Simulation summary

Within r2SCAN-L, Cd3HgSb4As4 [R3m] (+1.5% biaxial strain in the (0001) plane) is found to have a mean density of states in a window of roughly ±0.4 eV centred on E$_F$ of 0.344 states/eV per atom and a mean biaxial stress (tension positive) of 0.913 GPa.
Within r2SCAN, LiAg4H5 [I4/m] is found to have a lowest optical phonon frequency at Γ (imaginary shown as negative) of -115.5 cm⁻¹.
Within PBEsol, BaAu$_3$B$_2$ (barium gold boride) [#191] is found to have an incompressibility of 138 GPa.
Within LDA, BaSrGa2Sn2 [P4mm] is found to have a mean density of states in a window of roughly ±0.2 eV centred on E$_F$ of 0.689 states/eV per atom.
RbIrSe2 [P-3m1] was studied in PBEsol, where its Debye temperature (elastic) equals 244.1 K.
HfTaSi$_2$C$_4$ [#156] was studied in r2SCAN, where its mass per unit volume equals 7.581 g cm⁻³, its mean nearest-neighbour distance equals 1.953 angstrom, its a-axis length equals 3.272 angstrom, its c equals 10.95 angstrom and its average Ta-site bond length (4 nearest neighbors) equals 2.061 angstrom.
AlB$_4$N$_5$ [#82] (at 8 GPa) was studied in GFN1-xTB (tight binding), where its average volume per atom equals 6.7 Å^3/atom.
the Zn-In-Ga compound ZnInGa$_3$ [#8] was studied in HSE06, where its E$_{form}$ equals 0.04 eV/atom.
Rb3KS2 [P-4m2] was studied in PBEsol, where its E$_{form}$ equals -1.04 eV/atom.
Be$_2$ZnSe$_3$ (beryllium zinc selenide) [#9] ((001) plane strained biaxially by +3.6%, remaining dimensions unchanged) was studied in HSE06, where its calculated electronic band gap equals 3.52 eV.
YZrAg4 [Cmmm] was studied in PBEsol, where its mean density of states in a window of roughly ±0.2 eV centred on E$_F$ equals 0.504 states/eV per atom, its polycrystalline shear modulus in the Voigt-Reuss-Hill approximation equals 35.35 GPa, its Young's modulus (Voigt–Reuss–Hill average) equals 95.58 GPa, its Drude plasma energy ħω_p averaged over directions equals 2.989 eV, its direction-averaged ρλ equals 24.48 10⁻¹⁶ Ω m² and its Poisson's ratio ν$_H$ in the Hill approximation equals 0.352.
the Ta-Co compound Ta$_2$Co [#140] was studied in r2SCAN+SOC, where its mean density of states in a window of roughly ±0.4 eV centred on E$_F$ equals 0.862 states/eV per atom.